{"compound": "BN", "space_group": "F-43m", "system": "interstitial Cu", "method": "r²SCAN", "nearest-neighbour Cu–N distance, charge state +2 [Å]": 1.71, "nearest-neighbour Cu–N distance, charge state +1 [Å]": 1.76, "nearest-neighbour Cu–B distance, charge state -1 [Å]": 1.71}
{"compound": "Al3N4Y", "space_group": "Cm", "system": "Cu_{Al}, ordered compound, not a random alloy, Wyckoff site 2a, 4 × N at d_avg = 1.96 Å", "method": "DD-RSH-CAM", "nearest-neighbour Cu–N distance, charge state +4 [Å]": 1.90, "Cu dopant offset from the lattice site at q = +4 [Å]": 0.87, "nearest-neighbour Cu–N distance, charge state +3 [Å]": 1.89, "Cu dopant offset from the lattice site at q = +3 [Å]": 0.74, "nearest-neighbour Cu–N distance, charge state -1 [Å]": 1.97, "Cu dopant offset from the lattice site at q = -1 [Å]": 0.46}